DFT results

N-substituted o-Hf0.5Zr0.5O2 (Pca2₁, polar) with N on 3.12% of anion sites and compensating vacancies on 1.56% of O sites, (111) thin film, in-plane biaxial strain -2%, one Hf16Zr16O61N2 quasirandom supercell, homogeneous ferroelectric switching along the Pbcm path in which O²⁻ penetrates the cation planes by r2SCAN+rVV10 -> average displacement of the anions with respect to the cations 0.687 angstrom, Z* of an anion averaged over its travel -2.01 e
alpha-quartz GeO2, B-on-Ge substitution (B_Ge), total spin moment of 2 μB in the +1 charge state and 1 μB in the 0 charge state, with a metastable structure in the +1 charge state by DD-r2SCAN + one-dimensional multiphonon theory with HSE06 coupling (remark: the same atoms are lower as another defect; the carrier changes its orbital on the way; from an extrapolated curve; near or past the s-wave limit, so it only shows fast capture; such values missed their lab check badly, and real capture can be far faster) -> direct MPE hole capture cross section at 300 K (initial charge 0) 2.1e-14 cm²
aqueous conversion of [AsO2(C3H2O4)(OH)]²⁻ (tetrahedral, singlet, ligand bound by 1 carboxyl O) to [As(C3H2O4)(OH)5]²⁻ (octahedral, singlet, ligand bound by 1 carboxyl O), balanced by liquid water; ligand, in any protonation state: malonate by r2SCAN-D4/SMD//B3LYP-D4 with no outer waters (remark: not checked against measurements) -> standard ΔG at 25 °C 8.6 kJ mol⁻¹
amorphous In-Ga mixed oxide with a molar In-to-Ga ratio of 1:2, O atom (bonded to 2 In and 2 Ga; 2.23 Å from the defect) at an O vacancy holding one H (charge -1; as H on metal; the missing O was bonded to 1 In and 3 Ga; nearest metals Ga at 1.4 Å, Ga at 2.0 Å, Ga at 2.3 Å, In at 3.1 Å and Ga at 3.3 Å) by r²SCAN (remark: not checked against measurements; a learned potential made the glass; metals trap two of the electrons, and in HSE06 such forms are almost never as stable as charge +1; without the cell's charged background, about 0.2 eV higher per unit of positive charge; with the core hole its sign may differ) -> O 1s binding energy shift without final-state effects, relative to the O average in the defect-free film 0.17 eV, defect-induced initial-state shift in the O 1s binding energy of the same atom 0.27 eV
one adsorbed Hf atom on an Mo(100) substrate by GGA-PBEsol (remark: probably depends on the cell's size) -> shortest distance to an Mo atom at the most stable adsorption site 2.68 angstrom, vertical distance above the outermost atom of the clean surface, at the minimum-energy site 1.56 angstrom, Bader charge at the most stable site 0.48 e, absolute value of the Hirshfeld-projected spin moment on the adatom, most stable site 0.00 μ_B
monoclinic ZrO2 (P2_1/c), vacancy–Nb defect pair (V_O–Nb_Zr), charge +2, spin 1/2, on the O site with 3 Zr at a mean 2.09 Å, about C1 symmetry, nucleus: Zr with 7 O at 2.05 to 2.28 Å, 3.4 Å from the atom with the most spin by HSE (remark: not checked against measurements) -> quadrupolar coupling constant of ⁹¹Zr -31.1 MHz, nuclear quadrupole coupling asymmetry η 0.19
Si-H bond cleavage in SiH2(GeH3)-H (SiGe cluster model) by aqueous NH2O⁻, associative pathway, 3 additional explicit waters, etchant concentration 1 mol/L by LC-ωPBE-D3(BJ)/SMD//B3LYP-D4 (remark: this method missed its lab check; the change with temperature is unreliable) -> per-bond log10 TST rate (rate in s⁻¹) for 1 M etchant at T = 80 °C 0.4
SrTiO3(001) (tetragonal, TiO2-terminated), bare before adsorption of 2.5 HF per nm², reaction HF(g) → HF(surface, split or whole), periodic surface cell, 1.21 nm² in area by HSE06//r2SCAN+rVV10 (remark: not checked against measurements; a rebuilt layer, which a real surface needn't reach) -> average reaction energy from zero to this coverage -1.83 eV, coverage-averaged reaction energy, 0.8 nm⁻² → this coverage -1.78 eV